Simulation summary

rubidium calcium scandium sulfide (RbCaScS<sub>3</sub>) (space group P2<sub>1</sub>/m, no. 11) was studied in derived from the RPA on formation and cohesion (on r²SCAN's orbitals), where its heat of formation per weight by the RPA equals 4.592 kJ/g.
Within derived from the RPA on formation and cohesion (on r²SCAN's orbitals), AlB2-type TaB<sub>2</sub> is found to have a heat of formation per weight by the RPA of 0.943 kJ/g.